Relaxed structures from a DFT study of interstitial O near the interface of SiO2 on Si(001) (model 2)

They can include metastable forms and reference structures, such as a clean host or a free molecule. Learned potentials proposed many of the starting structures, and made any amorphous part.

A periodic cell (H6O85Si167, charge -2), relaxed in r2SCAN:
258
Lattice="12.1738 0 0 0 12.1738 0 0.0833 -0.0539 29.9199" pbc="T T T"
H 12.072 8.154 0.04
Si 9.04 6.937 0.222
Si 7.018 10.745 0.546
O 7.83 7.939 0.645
Si 4.077 5.228 0.667
Si 0.914 0.41 0.831
O 8.547 5.56 0.914
O 3.81 6.778 1.045
H 3.499 1.234 1.063
Si 10.045 3.011 1.089
Si 11.133 7.741 1.098
O 2.022 11.413 1.126
Si 4.886 1.75 1.209
Si 0.005 4.091 1.226
Si 10.895 11.64 1.256
Si 7.295 8.834 1.943
O 2.957 9.089 1.855
Si 6.118 0.044 2.214
Si 8.708 4.582 2.231
Si 1.114 2.327 2.306
Si 4.71 3.745 2.367
Si 3.51 7.642 2.406
Si 2.486 10.55 2.443
Si 9.893 1.149 2.469
Si 12.032 6.059 2.468
Si 10.965 9.65 2.457
Si 6.714 4.26 3.526
Si 5.561 7.99 3.488
Si 7.904 0.653 3.627
Si 9.003 9.176 3.615
Si 4.32 11.486 3.608
Si 2.939 2.987 3.684
Si 1.775 6.667 3.706
Si 10.239 5.454 3.811
Si 0.61 10.21 3.819
Si 11.614 1.807 3.873
Si 6.092 6.113 4.875
Si 3.652 1.148 4.973
Si 7.277 2.468 4.978
Si 2.367 4.825 5.047
Si 9.621 7.34 5.041
Si 4.907 9.696 4.999
Si 8.465 10.983 5.007
Si 0.02 12.095 5.123
Si 10.932 3.652 5.154
Si 1.187 8.42 5.166
Si 5.461 1.816 6.348
Si 4.262 5.468 6.303
Si 1.862 0.552 6.413
Si 9.075 3.021 6.423
Si 7.828 6.687 6.387
Si 11.474 7.871 6.443
Si 3.071 9.082 6.394
Si 6.674 10.344 6.389
Si 10.308 11.527 6.401
Si 0.585 4.255 6.481
Si 6.067 -0.008 7.731
Si 4.846 3.643 7.716
Si 3.642 7.255 7.739
Si 9.71 1.184 7.754
Si 1.216 2.382 7.767
Si 8.469 4.862 7.758
Si 12.118 6.073 7.817
Si 7.251 8.516 7.754
Si 10.91 9.717 7.778
Si 2.442 10.904 7.764
Si 7.894 0.556 9.098
Si 11.552 1.764 9.116
Si 3.033 3.02 9.116
Si 6.652 4.231 9.119
Si 10.289 5.443 9.146
Si 1.804 6.704 9.123
Si 5.431 7.904 9.117
Si 9.079 9.105 9.118
Si 0.586 10.324 9.111
Si 4.253 11.555 9.104
Si 7.257 2.359 10.445
Si 3.625 1.177 10.486
Si 10.916 3.587 10.466
Si 2.406 4.859 10.454
Si 6.053 6.082 10.463
Si 9.697 7.3 10.485
Si 1.184 8.525 10.504
Si 4.829 9.742 10.47
Si 8.505 10.933 10.492
Si 12.163 12.121 10.515
Si 5.453 1.755 11.845
Si 9.084 2.926 11.795
Si 0.571 4.241 11.8
Si 4.23 5.467 11.815
Si 7.872 6.709 11.832
Si 6.652 10.359 11.814
Si 1.821 0.54 11.886
Si 11.509 7.927 11.858
Si 3.002 9.176 11.854
Si 10.34 11.491 11.883
Si 1.222 2.426 13.141
Si 4.867 3.619 13.145
Si 8.453 4.788 13.054
Si 12.071 6.061 13.141
Si 3.612 7.323 13.132
Si 9.693 1.127 13.223
Si 7.285 8.585 13.177
Si 10.94 9.699 13.327
Si 6.009 12.104 13.263
Si 2.403 10.916 13.363
Si 10.204 5.391 14.438
Si 1.748 6.721 14.413
Si 11.578 1.81 14.475
Si 3.073 2.996 14.493
Si 6.692 4.229 14.491
Si 5.448 7.945 14.476
Si 7.845 0.505 14.603
Si 9.055 9.17 14.656
Si 0.566 10.32 14.789
Si 4.255 11.468 14.764
Si 2.535 4.94 15.669
Si 6.229 6.157 15.746
Si 9.204 7.079 15.736
Si 7.385 2.439 15.839
Si 10.952 3.628 15.817
Si 12.145 0.139 16.023
Si 3.674 1.254 15.972
Si 1.211 8.356 16.043
Si 4.893 9.543 16.134
Si 8.482 10.98 16.16
O 7.727 6.633 16.364
Si 0.658 4.427 16.965
Si 4.184 5.996 17.026
O 10.239 7.237 16.986
Si 10.093 0.28 17.246
Si 5.576 1.965 17.201
Si 9.333 2.591 17.183
Si 3.256 8.214 17.311
Si 1.814 0.845 17.358
Si 11.797 7.286 17.443
Si 6.793 9.92 17.562
O 0.199 5.806 17.759
O 5.326 3.29 18.121
O 6.078 0.824 18.246
H 2.189 11.87 18.223
Si 1.498 2.926 18.508
O 9.101 3.335 18.66
Si 4.276 4.377 18.701
O 11.645 7.959 18.907
O 2.995 8.509 18.923
Si 6.045 11.583 19.011
O 2.906 3.573 19.064
O 10.147 10.106 19.062
Si 7.39 8.387 19.398
Si 10.555 11.642 19.374
O 6.368 7.102 19.522
O 8.958 7.891 19.564
O 4.544 11.397 19.618
Si 10.398 8.64 19.666
O 0.497 2.882 19.793
O 12.11 11.749 19.88
O 4.894 4.951 20.087
Si 8.912 3.16 20.256
O 7.063 11.657 20.279
Si 2.981 8.339 20.532
O 7.926 1.919 20.553
Si 5.435 6.366 20.643
H 7.104 9.195 20.607
O 9.658 12.12 20.647
O 2.366 0.06 20.84
Si 8.149 0.394 21.039
O 10.332 2.831 20.952
O 8.268 4.457 20.992
O 4.146 7.296 20.997
Si 3.689 11.295 20.978
O 1.507 7.924 21.058
Si 11.918 2.747 21.2
O 11.017 8.802 21.153
O 3.286 9.759 21.225
Si 0.789 12.133 21.21
O 0.209 1.333 21.836
O 11.706 6.444 21.849
Si 0.073 7.968 21.815
O 6.34 5.981 21.942
O 4.593 11.741 22.236
O 0.119 3.898 22.252
Si 7.362 4.771 22.311
O 0.69 10.986 22.323
H 7.984 0.261 22.489
O 6.597 3.405 22.754
Si 12.013 5.314 22.948
O 0.202 8.651 23.292
O 8.265 5.21 23.589
Si 0.079 10.24 23.604
O 1.165 5.791 23.716
Si 4.62 0.019 23.779
O 4.972 1.588 23.776
O 10.731 10.764 23.793
O 10.83 5.297 24.032
Si 6.13 2.644 24.106
O 3.164 11.931 24.435
Si 9.44 4.78 24.625
O 5.731 11.405 24.63
O 9.57 3.165 24.728
O 7.348 1.846 24.828
O 8.221 10.636 24.766
O 6.332 8.88 24.943
O 0.964 10.576 24.923
O 3.25 5.204 24.999
O 5.608 6.358 24.952
Si 9.74 11.093 25.029
O 5.521 3.753 25.097
O 9.678 0.533 25.24
Si 1.666 5.397 25.186
Si 8.849 1.911 25.449
Si 6.742 10.389 25.352
Si 4.753 5.099 25.504
Si 2.408 11.013 25.523
O 0.983 3.969 25.587
Si 6.054 7.605 25.878
O 3.313 9.721 25.885
O 9.204 5.444 26.083
O 1.302 6.61 26.2
O 10.318 10.166 26.216
O 2.924 2.506 26.571
O 7.387 7.243 26.713
O 0.467 1.549 26.801
Si 1.373 2.917 26.768
O 4.861 7.917 26.922
O 2.195 11.785 26.923
O 8.776 2.235 27.022
O 6.684 10.527 26.978
O 4.727 5.17 27.117
H 3.613 2.636 27.233
Si 8.275 6.018 27.283
Si 3.737 9.007 27.288
O 12.029 8.499 27.482
Si 1.101 7.426 27.592
Si 11.137 9.87 27.57
Si 0.912 0.238 27.683
O 7.292 4.813 27.758
O 12.026 11.203 27.827
O 2.434 8.298 27.926
O 5.421 2.918 28.075
O 1.087 3.705 28.13
O 5.523 0.3 28.235
Si 5.758 4.509 28.161
O 4.426 10.065 28.311
Si 5.85 10.872 28.363
O 9.263 0.142 28.482
Si 8.876 1.716 28.539
O 9.147 6.585 28.524
O 0.923 6.279 28.733
O 10.008 9.788 28.749
Si 5.859 1.673 29.042
O 1.248 0.761 29.175
O 7.453 1.839 29.288
Si 1.291 4.779 29.305
O 9.89 2.636 29.387
O 5.473 5.127 29.614
Si 9.384 11.089 29.586
O 2.874 4.694 29.711

A periodic cell (H6O85Si167), relaxed in r2SCAN:
258
Lattice="12.1738 0 0 0 12.1738 0 0.0833 -0.0539 29.9199" pbc="T T T"
H 12.129 8.19 0.057
Si 9.067 6.957 0.204
Si 7.017 10.752 0.543
Si 4.112 5.252 0.686
O 7.852 7.94 0.663
Si 0.937 0.409 0.817
O 8.607 5.582 0.925
H 3.523 1.234 1.139
Si 10.054 3.009 1.074
O 3.876 6.808 1.061
Si 11.166 7.76 1.087
O 2.048 11.425 1.143
Si 4.909 1.763 1.23
Si 0.019 4.092 1.218
Si 10.909 11.645 1.252
Si 7.317 8.849 1.94
O 2.993 9.107 1.885
Si 6.148 0.058 2.216
Si 8.737 4.594 2.224
Si 1.135 2.336 2.296
Si 4.738 3.761 2.382
Si 3.546 7.657 2.416
Si 9.922 1.155 2.472
Si 12.057 6.07 2.456
Si 10.996 9.659 2.461
Si 2.517 10.569 2.455
Si 6.745 4.28 3.532
Si 5.593 8.008 3.507
Si 7.934 0.668 3.631
Si 9.036 9.195 3.617
Si 4.356 11.502 3.616
Si 2.956 3.009 3.682
Si 1.798 6.681 3.698
Si 10.277 5.464 3.815
Si 0.638 10.228 3.824
Si 11.646 1.817 3.868
Si 6.139 6.134 4.893
Si 3.683 1.171 4.973
Si 7.319 2.486 4.984
Si 2.397 4.846 5.047
Si 9.646 7.357 5.038
Si 4.946 9.722 5.015
Si 8.499 11.002 5.013
Si 0.053 12.114 5.123
Si 10.979 3.663 5.151
Si 1.228 8.437 5.163
Si 5.497 1.84 6.34
Si 4.299 5.488 6.299
Si 1.9 0.574 6.41
Si 9.121 3.043 6.42
Si 7.865 6.714 6.4
Si 11.508 7.897 6.428
Si 3.109 9.103 6.397
Si 6.713 10.37 6.401
Si 10.342 11.548 6.399
Si 0.624 4.28 6.48
Si 6.108 0.026 7.731
Si 4.895 3.669 7.705
Si 3.691 7.28 7.734
Si 9.751 1.204 7.755
Si 1.261 2.41 7.764
Si 8.513 4.884 7.758
Si 12.153 6.099 7.812
Si 7.292 8.542 7.764
Si 10.948 9.74 7.777
Si 2.494 10.935 7.765
Si 7.935 0.595 9.103
Si 11.596 1.793 9.112
Si 3.083 3.05 9.103
Si 6.7 4.259 9.114
Si 10.331 5.474 9.149
Si 1.847 6.726 9.111
Si 5.474 7.927 9.12
Si 9.121 9.132 9.123
Si 0.634 10.355 9.103
Si 4.304 11.59 9.111
Si 2.464 4.886 10.443
Si 0.035 -0.02 10.507
Si 3.683 1.222 10.486
Si 7.306 2.402 10.455
Si 10.958 3.614 10.458
Si 6.113 6.11 10.462
Si 9.742 7.329 10.487
Si 1.247 8.558 10.484
Si 4.886 9.773 10.472
Si 8.541 10.961 10.487
Si 9.131 2.973 11.807
Si 0.623 4.267 11.771
Si 4.293 5.495 11.808
Si 7.922 6.735 11.841
Si 11.572 7.971 11.829
Si 3.061 9.212 11.845
Si 6.708 10.373 11.83
Si 1.872 0.595 11.871
Si 5.506 1.803 11.856
Si 10.378 11.526 11.868
Si 1.261 2.472 13.142
Si 8.521 4.835 13.087
Si 12.175 6.108 13.091
Si 3.719 7.366 13.114
Si 9.719 1.155 13.213
Si 4.936 3.67 13.166
Si 7.37 8.605 13.205
Si 6.043 12.13 13.247
Si 11.002 9.742 13.311
Si 2.443 10.966 13.333
Si 10.32 5.476 14.403
Si 1.843 6.776 14.359
Si 11.603 1.821 14.456
Si 3.108 3.063 14.49
Si 6.768 4.278 14.536
Si 5.541 7.969 14.501
Si 7.875 0.501 14.585
Si 9.16 9.16 14.681
Si 4.273 11.517 14.738
Si 0.615 10.377 14.757
Si 11.159 3.731 15.708
Si 2.675 5.049 15.659
Si 7.337 2.401 15.831
Si 6.398 6.223 15.819
Si 9.453 7.121 15.853
Si 12.14 0.169 16.016
Si 3.629 1.287 15.95
Si 1.191 8.382 15.956
Si 4.873 9.585 16.1
Si 8.49 10.951 16.134
O 7.919 6.667 16.418
Si 0.774 4.576 16.902
O 10.182 3.511 17.035
Si 4.298 6.077 17.051
Si 11.535 7.311 17.112
Si 10.089 0.191 17.248
Si 5.513 1.976 17.175
Si 1.774 0.934 17.348
Si 3.235 8.25 17.283
Si 9.066 2.392 17.432
Si 6.755 9.96 17.531
O 0.051 5.903 17.584
O 5.311 3.34 18.042
O 5.99 0.858 18.249
H 2.157 11.979 18.235
Si 1.482 3.044 18.492
O 11.343 8.108 18.51
Si 4.294 4.413 18.698
O 8.567 2.779 18.941
O 3.006 8.567 18.885
O 2.915 3.623 19.047
Si 6.042 11.616 19.011
O 9.835 10.117 19.236
Si 7.297 8.386 19.326
O 8.831 7.777 19.375
Si 10.501 11.585 19.393
O 6.231 7.153 19.486
Si 10.225 8.593 19.546
O 4.566 11.35 19.64
O 0.472 2.998 19.759
O 12.077 11.574 19.84
O 4.926 4.929 20.097
O 7.12 11.74 20.211
Si 8.748 2.99 20.538
Si 2.932 8.337 20.489
H 7.132 9.209 20.547
O 9.697 0.084 20.629
Si 5.376 6.38 20.646
O 2.333 -0.005 20.79
O 10.312 2.927 20.905
O 1.426 7.933 20.913
O 4.038 7.244 20.967
O 10.937 8.592 20.985
Si 3.672 11.26 20.979
O 8.125 4.383 21.081
Si 0.753 12.063 21.148
Si 8.188 0.224 21.218
Si 11.887 2.755 21.156
O 3.264 9.724 21.234
O 7.951 1.82 21.328
O 0.153 1.29 21.674
Si 12.193 7.876 21.712
O 11.756 6.326 21.781
O 6.308 6.077 21.943
O 4.565 11.735 22.233
O 0.12 3.802 22.305
O 0.643 10.978 22.317
Si 7.239 4.814 22.38
H 8.069 11.772 22.531
O 6.353 3.543 22.849
Si 12.004 5.246 22.943
O 0.108 8.604 23.168
O 8.186 5.216 23.638
Si 12.206 10.178 23.562
O 1.132 5.751 23.735
Si 4.577 -0.006 23.785
O 4.9 1.567 23.816
O 10.689 10.711 23.789
O 10.775 5.288 23.976
Si 6.028 2.654 24.158
O 3.118 11.859 24.411
Si 9.405 4.777 24.619
O 5.704 11.386 24.628
O 9.54 3.162 24.724
O 7.306 1.866 24.788
O 8.192 10.583 24.802
O 0.939 10.448 24.884
O 5.577 6.31 24.994
O 6.278 8.855 24.954
Si 9.707 11.072 25.026
O 3.203 5.189 25.07
O 9.621 0.518 25.198
O 5.433 3.685 25.244
Si 1.617 5.381 25.214
Si 8.803 1.904 25.418
Si 6.701 10.362 25.358
Si 2.363 10.939 25.495
O 0.928 3.961 25.633
Si 4.704 5.074 25.575
Si 6.027 7.577 25.894
O 3.295 9.677 25.895
O 9.213 5.44 26.089
O 1.243 6.611 26.205
O 10.311 10.187 26.234
O 2.886 2.421 26.54
O 7.379 7.236 26.71
O 0.426 1.539 26.834
Si 1.358 2.889 26.777
O 2.129 11.734 26.88
O 8.732 2.207 27.004
O 4.853 7.898 26.959
O 6.639 10.518 26.988
H 3.608 2.629 27.144
O 4.694 5.183 27.189
Si 8.275 6.017 27.275
Si 3.717 8.98 27.304
O 12.002 8.492 27.509
Si 1.073 7.418 27.6
Si 11.117 9.866 27.584
Si 0.893 0.215 27.681
O 7.292 4.813 27.764
O 2.411 8.276 27.944
O 12 11.194 27.884
O 5.419 2.919 28.1
O 1.168 3.672 28.161
Si 5.763 4.509 28.183
O 5.484 0.289 28.27
O 4.391 10.049 28.333
Si 5.808 10.86 28.366
O 9.279 0.146 28.488
Si 8.86 1.712 28.522
O 9.146 6.594 28.518
O 0.906 6.262 28.741
O 9.985 9.777 28.767
Si 5.85 1.668 29.049
O 1.282 0.738 29.167
O 7.446 1.804 29.296
Si 1.317 4.777 29.309
O 9.861 2.649 29.382
Si 9.382 11.093 29.583
O 5.512 5.114 29.651
O 2.887 4.728 29.769

A periodic cell (H6O85Si167, charge +1, net moment 1 μB), relaxed in r2SCAN:
258
Lattice="12.1738 0 0 0 12.1738 0 0.0833 -0.0539 29.9199" pbc="T T T"
H 12.139 8.182 0.067
Si 9.069 6.948 0.204
Si 7.013 10.744 0.536
Si 4.115 5.246 0.687
O 7.858 7.933 0.672
Si 0.937 0.401 0.818
O 8.609 5.575 0.93
H 3.522 1.226 1.145
Si 10.057 3 1.074
O 3.882 6.801 1.074
Si 11.168 7.75 1.087
Si 4.909 1.755 1.227
Si 0.023 4.083 1.215
O 2.044 11.416 1.156
Si 10.907 11.637 1.254
Si 7.316 8.845 1.937
O 2.988 9.096 1.903
Si 6.147 0.048 2.213
Si 8.738 4.584 2.225
Si 1.135 2.327 2.297
Si 4.739 3.751 2.381
Si 3.547 7.648 2.424
Si 9.92 1.144 2.475
Si 12.056 6.058 2.456
Si 10.992 9.648 2.461
Si 2.514 10.561 2.464
Si 6.744 4.269 3.532
Si 5.597 7.999 3.518
Si 7.932 0.658 3.633
Si 9.032 9.187 3.625
Si 4.36 11.496 3.621
Si 2.957 2.998 3.681
Si 1.792 6.666 3.705
Si 10.276 5.453 3.818
Si 0.629 10.219 3.832
Si 11.645 1.81 3.869
Si 6.14 6.123 4.895
Si 3.684 1.161 4.976
Si 7.317 2.476 4.986
Si 2.4 4.832 5.049
Si 9.645 7.346 5.038
Si 4.945 9.712 5.018
Si 8.495 10.993 5.017
Si 0.048 12.104 5.128
Si 10.98 3.654 5.155
Si 1.227 8.424 5.164
Si 5.496 1.833 6.344
Si 4.297 5.48 6.302
Si 1.898 0.57 6.411
Si 9.117 3.037 6.421
Si 7.861 6.706 6.405
Si 11.501 7.89 6.432
Si 3.104 9.097 6.402
Si 6.71 10.365 6.408
Si 10.338 11.543 6.406
Si 0.622 4.274 6.482
Si 6.104 0.018 7.737
Si 4.896 3.662 7.706
Si 3.689 7.27 7.736
Si 9.748 1.199 7.759
Si 1.262 2.403 7.766
Si 8.514 4.878 7.758
Si 12.156 6.093 7.812
Si 7.289 8.534 7.766
Si 10.946 9.73 7.781
Si 2.49 10.925 7.767
Si 7.931 0.593 9.107
Si 11.594 1.792 9.111
Si 3.082 3.048 9.102
Si 6.696 4.258 9.114
Si 10.326 5.473 9.148
Si 1.842 6.726 9.113
Si 5.466 7.926 9.123
Si 9.114 9.13 9.127
Si 0.631 10.352 9.106
Si 4.298 11.589 9.114
Si 2.464 4.882 10.441
Si 3.679 1.22 10.486
Si 7.303 2.401 10.454
Si 10.96 3.612 10.456
Si 6.113 6.107 10.461
Si 9.744 7.324 10.488
Si 1.245 8.553 10.488
Si 4.88 9.766 10.478
Si 8.539 10.957 10.49
Si 0.033 12.151 10.506
Si 9.127 2.976 11.804
Si 0.62 4.27 11.768
Si 4.286 5.499 11.806
Si 7.915 6.739 11.84
Si 11.567 7.977 11.83
Si 6.702 10.377 11.83
Si 1.869 0.598 11.868
Si 5.502 1.806 11.855
Si 3.052 9.217 11.851
Si 10.377 11.529 11.866
Si 1.26 2.473 13.14
Si 8.521 4.837 13.084
Si 12.175 6.11 13.088
Si 3.72 7.365 13.119
Si 9.717 1.157 13.209
Si 4.934 3.674 13.161
Si 7.37 8.607 13.206
Si 6.04 12.134 13.246
Si 11 9.746 13.312
Si 2.438 10.972 13.336
Si 10.317 5.485 14.397
Si 1.834 6.787 14.361
Si 11.6 1.825 14.452
Si 3.104 3.07 14.489
Si 6.76 4.283 14.535
Si 5.536 7.981 14.503
Si 7.873 0.507 14.582
Si 9.158 9.17 14.681
Si 4.272 11.524 14.737
Si 0.61 10.389 14.758
Si 11.16 3.738 15.703
Si 2.683 5.06 15.655
Si 7.338 2.407 15.825
Si 6.399 6.23 15.818
Si 3.63 1.294 15.947
Si 9.453 7.128 15.851
Si 12.135 0.178 16.02
Si 1.189 8.394 15.958
Si 4.874 9.597 16.102
Si 8.488 10.959 16.137
O 7.92 6.673 16.411
Si 0.777 4.584 16.895
O 10.179 3.52 17.023
Si 4.297 6.09 17.05
Si 11.534 7.321 17.114
Si 5.515 1.984 17.176
Si 10.087 0.202 17.255
Si 1.775 0.943 17.347
Si 3.234 8.262 17.285
Si 9.065 2.403 17.433
Si 6.755 9.968 17.535
O 0.055 5.911 17.57
O 5.314 3.354 18.029
O 5.997 0.868 18.246
H 2.165 11.99 18.232
Si 1.485 3.052 18.492
O 11.342 8.11 18.511
Si 4.299 4.421 18.697
O 8.562 2.8 18.934
O 3.006 8.574 18.883
O 2.92 3.63 19.037
Si 6.042 11.627 19.014
O 9.839 10.123 19.223
Si 7.298 8.391 19.333
O 8.831 7.785 19.372
Si 10.503 11.59 19.401
O 6.23 7.161 19.485
Si 10.225 8.601 19.549
O 4.565 11.364 19.635
O 0.469 3.011 19.749
O 12.079 11.581 19.837
O 4.931 4.937 20.092
O 7.124 11.741 20.208
Si 8.745 3.001 20.535
Si 2.932 8.345 20.491
O 9.697 0.081 20.637
Si 5.377 6.388 20.65
H 7.134 9.218 20.55
O 2.334 0.002 20.784
O 10.312 2.928 20.889
O 1.425 7.944 20.908
O 4.036 7.248 20.963
O 10.939 8.604 20.984
Si 3.674 11.27 20.979
O 8.126 4.392 21.083
Si 0.755 12.07 21.147
Si 8.186 0.231 21.221
Si 11.886 2.764 21.15
O 3.271 9.732 21.229
O 7.947 1.827 21.314
O 0.156 1.3 21.664
Si 12.194 7.886 21.714
O 11.758 6.337 21.782
O 6.308 6.082 21.944
O 4.567 11.746 22.23
O 0.116 3.812 22.295
O 0.644 10.987 22.316
Si 7.241 4.819 22.385
H 8.058 11.785 22.536
O 6.356 3.547 22.852
Si 12.005 5.254 22.942
O 0.114 8.613 23.167
O 8.189 5.22 23.642
Si 12.209 10.186 23.564
O 1.137 5.749 23.734
Si 4.581 -0.002 23.786
O 4.903 1.571 23.819
O 10.692 10.716 23.79
O 10.777 5.293 23.976
Si 6.031 2.657 24.161
O 3.123 11.859 24.412
Si 9.409 4.78 24.621
O 5.709 11.386 24.623
O 9.543 3.166 24.73
O 7.311 1.867 24.787
O 8.197 10.584 24.804
O 0.941 10.455 24.886
O 5.579 6.31 24.996
O 6.282 8.854 24.954
Si 9.711 11.075 25.029
O 3.205 5.184 25.075
O 9.626 0.521 25.204
Si 1.619 5.377 25.214
O 5.439 3.686 25.25
Si 8.806 1.906 25.42
Si 6.704 10.362 25.354
Si 2.367 10.94 25.495
O 0.928 3.958 25.635
Si 4.707 5.074 25.578
Si 6.03 7.578 25.894
O 3.295 9.675 25.895
O 9.218 5.442 26.091
O 1.245 6.606 26.206
O 10.316 10.19 26.237
O 2.887 2.409 26.536
O 7.381 7.237 26.715
O 0.427 1.535 26.84
Si 1.361 2.883 26.774
O 2.133 11.731 26.883
O 8.73 2.205 27.008
O 4.857 7.898 26.961
O 6.639 10.518 26.986
H 3.613 2.631 27.13
O 4.697 5.183 27.194
Si 8.277 6.017 27.274
Si 3.717 8.977 27.302
O 12.004 8.487 27.514
Si 1.076 7.414 27.599
Si 11.122 9.862 27.584
Si 0.896 0.21 27.682
O 7.297 4.813 27.77
O 2.414 8.271 27.946
O 12.004 11.189 27.895
O 5.425 2.918 28.104
O 1.179 3.665 28.163
Si 5.769 4.509 28.184
O 5.483 0.287 28.272
O 4.39 10.046 28.336
Si 5.804 10.858 28.357
O 9.28 0.141 28.492
Si 8.86 1.707 28.523
O 9.149 6.591 28.522
O 0.908 6.258 28.743
O 9.989 9.77 28.769
Si 5.854 1.665 29.046
O 1.286 0.73 29.173
O 7.449 1.796 29.304
Si 1.321 4.774 29.304
O 9.864 2.639 29.387
Si 9.382 11.083 29.579
O 5.516 5.109 29.656
O 2.885 4.727 29.78
